DFT results

formula	system	theory	remark	result
OH-terminated amorphous SiO$_{2}$ (4.1 OH nm⁻²)	C atom (in C6H16N2Zr; bonded to 2 H, N and C; one of 2 alike) of the adsorbed product of the step O-H* + O-Zr(NEtMe)3* → (O)2Zr(NEtMe)2* + HNEtMe (earlier: Zr(NEtMe)4 binds at O-H and loses NEtMe as HNEtMe), surface coverage 0.69 nm⁻²	PBEsol ΔSCF on r²SCAN+rVV10 geometries	its lab check passed, but had no case like this; one small patch, and a learned potential made the glass; the surface is metastable, as it has a lower form; the product may have lower forms	core-level C 1s binding energy (from the vacuum level of the adsorbate-free surface, calibrated to one measured line) 290.98 eV
bare hexagonal La2O3(0001)	C atom (bonded to 2 H, C and S) of intact adsorbed EtSH, coverage 0.83 per nm²	PBEsol ΔSCF on r²SCAN+rVV10 geometries	its lab check passed, but had no case like this; at best metastable, as a reacted form is lower; a little less sure, as it converged slowly	core-level C 1s binding energy (from the vacuum level of the adsorbate-free surface, calibrated to one measured line) 290.59 eV
HfO$_{2}$ (amorphous, 6.7 surface F per nm²)	C atom (bonded to H and 3 F) of intact adsorbed CHF3, surface coverage 0.84 nm⁻²	r²SCAN ΔSCF on r²SCAN+rVV10 geometries	its lab check passed, but had no case like this; one small patch, and a learned potential made the glass; the surface is metastable, as it has a lower form; less sure, as electrons probably drifted into a level that the hole pulls down	core-level C 1s binding energy (from the vacuum level of the adsorbate-free surface, calibrated to one measured line) 298.54 eV
fluorinated wurtzite ZnO(10$\bar{1}$0) with 11.9 F per nm²	C atom (bonded to 2 O and C) of intact adsorbed acetic acid, surface coverage 0.75 nm⁻²	PBEsol ΔSCF on r²SCAN+rVV10 geometries	its lab check passed, but had no case like this; the surface is metastable, as it has a lower form; less sure, as electrons probably drifted into a level that the hole pulls down	core-level C 1s binding energy (from the vacuum level of the adsorbate-free surface, calibrated to one measured line) 295.20 eV
bare Co(0001) surface	C atom (in CH3; bonded to 3 H, and to 3 Co of the surface) of the adsorbed product of the step OMe* → O* + CH3* (earlier: OMe is adsorbed alone), surface coverage 1.19 nm⁻²	r²SCAN ΔSCF on r²SCAN+rVV10 geometries	the product may have lower forms	core-level C 1s binding energy (from the Fermi level, calibrated to one measured line) 283.55 eV
bare β-Si$_{3}$N$_{4}$ (10$\bar{1}$0) surface	C atom (bonded to 3 H and Si; C-Si 1.84 Å; one of 2 alike) of intact adsorbed SiMe3(NMe2), surface coverage 0.76 nm⁻²	r²SCAN ΔSCF on r²SCAN+rVV10 geometries	its lab check passed, but had no case like this; a bond of the surface opens	core-level C 1s binding energy (from the vacuum level of the adsorbate-free surface, calibrated to one measured line) 289.93 eV
bare Ge(100), with buckled dimers (p(2×2))	C atom (bonded to H and 2 C; one of 2 alike) of intact adsorbed MgCp2, coverage 0.78 per nm²	r²SCAN ΔSCF on r²SCAN+rVV10 geometries	its lab check passed, but had no case like this; partly dissociated, with a bond stretched by over 18%; less sure, as electrons probably drifted into a level that the hole pulls down	core-level C 1s binding energy (from the vacuum level of the adsorbate-free surface, calibrated to one measured line) 288.90 eV
bare Ru(0001)	C atom (bonded to 3 C) of intact adsorbed Pt(MeCp)Me3, coverage 0.99 per nm²	PBEsol ΔSCF on r²SCAN+rVV10 geometries	its lab check passed, but had no case like this; partly dissociated, with a bond stretched by over 18%; at best metastable, as a reacted form is lower	core-level C 1s binding energy (from the Fermi level, calibrated to one measured line) 284.19 eV
bare Cu(111) surface	C atom (bonded to 3 H and C; one of 4 alike) of intact adsorbed Hf(NEtMe)4, surface coverage 0.67 nm⁻²	r²SCAN ΔSCF on r²SCAN+rVV10 geometries	its lab check passed, but had no case like this; the hole is probably overscreened in this small cell; a charge-transfer final state, so the main line may lie higher	core-level C 1s binding energy (from the Fermi level, calibrated to one measured line) 285.71 eV
bare W(110) surface	C atom (bonded to 3 H and N; one of 2 alike) of intact adsorbed HNMe2, surface coverage 0.88 nm⁻²	RPBE ΔSCF on r²SCAN+rVV10 geometries	its lab check passed, but had no case like this	core-level C 1s binding energy (from the Fermi level, calibrated to one measured line) 285.75 eV
bare monoclinic ZrO2(-111)	C atom (in C3H5O2; bonded to 3 H and C) of reacted EtCOOH (split into C3H5O2 (on Zr) and H (on O)), coverage 0.75 per nm²	PBEsol ΔSCF on r²SCAN+rVV10 geometries	its lab check passed, but had no case like this; other products may be lower	core-level C 1s binding energy (from the vacuum level of the adsorbate-free surface, calibrated to one measured line) 290.06 eV
(010)-oriented β-Ga$_{2}$O$_{3}$ with a hydroxylated surface (terminal OH: 5.8 × 10¹⁴ cm⁻², bridging OH: 5.8 × 10¹⁴ cm⁻²)	C atom (in C4H10AlO; bonded to H, O and 2 C) of the adsorbed product of the step O-H* + AlMe2(OiPr) → O-AlMe(OiPr)* + CH4, surface coverage 0.73 nm⁻²	r²SCAN ΔSCF on r²SCAN+rVV10 geometries	its lab check passed, but had no case like this; the product may have lower forms	core-level C 1s binding energy (from the vacuum level of the adsorbate-free surface, calibrated to one measured line) 291.39 eV